Simulation summary

r2SCAN with HSE06 band edges run on 8H-silicon carbide, lithium interstitial (Li_{i}), under the most favorable growth conditions for the defect finished: charge-state -1 formation energy (E_F at the VB maximum) = 5.82 eV
r2SCAN+rVV10 shifted to the HSE06 gap run on Rb8I3Br4 (C2/m) finished: refractive index at 589 nm for light polarized at 59° to a = 1.28, refractive index at 589 nm at 15° to the c axis = 1.48, b-axis refractive index at 589 nm = 1.48
r2SCAN+rVV10 run on I4/mmm NbGa3(001)/I41md NbP(001) interface (remark: the work of separation and contact potential missed their lab checks) finished: work per unit area to separate the interface into two free surfaces = 2.32 J/m², work function of NbGa3 minus that of NbP = -0.05 eV
HSE06 with spin–orbit coupling run on vaterite-type yttrium borate (C2/c), holes in the valence band finished: (S²σ/τ)_max at T = 900 K = 28 ×10¹⁰ W/(m K² s)
r2SCAN with spin–orbit coupling run on AsTeSe3 (P21/m), electrons (remark: The undoped crystal's own electrons and holes change the coefficient by 10 μV/K or more up to 10²¹ per cm³ at 300 K, up to 10²¹ at 600 K and up to 10²¹ at 900 K, and the second set's often at heavier doping and lower temperature too. Those values, of which some even have their sign reversed, hang on the overlap, and on giving electrons and holes the same relaxation time. r2SCAN can close a real gap. HSE06 gives these bands no gap) finished: absolute Seebeck coefficient S(T = 300 K) at doping level N = 1e+18 cm⁻³ = 2 uV/K, absolute Seebeck coefficient S(T = 300 K) at doping level N = 1e+19 cm⁻³ = 2 uV/K
r2SCAN run on IrZn2 (Cmcm), Ir-193 Mossbauer data finished: Ir quadrupole splitting = -2.48 mm/s, EFG V_zz (Ir) = -16.1 ×10²¹ V/m², electric field gradient asymmetry η at the iridium nucleus = 0.14
r2SCAN run on La3(TeO6)(BO3) (P63) finished: polaron effective mass m*_p (electron) = 3.0 mₑ
r2SCAN+rVV10 with HSE06 band edges run on Pnma PbCl2(100)/Fm-3m BaSe(100) heterojunction (remark: this method missed its lab check) finished: conduction-band offset (PbCl2 minus BaSe) = 0.57 eV
r2SCAN+rVV10 shifted to the HSE06 gap run on TlTcH2Br8 (C2/m) finished: direct absorption coefficient at 589 nm = 5.4 per μm
r2SCAN+rVV10 run on Cs2Hg2PdCl8 (C2/m) finished: EFG V_zz (Hg) = -49.6 ×10²¹ V/m², electric field gradient asymmetry η at the mercury nucleus = 0.29
HSE06 run on Magnéli phase tetratitanium heptoxide finished: m_spin(Ti) = 0.66 μB
r2SCAN with spin–orbit coupling run on Ga7Se10 (R32) (remark: The holes are so heavy that they may hop rather than move in bands, which the calculation assumes) finished: S_undoped(900 K) with DOS scattering = -1027 uV/K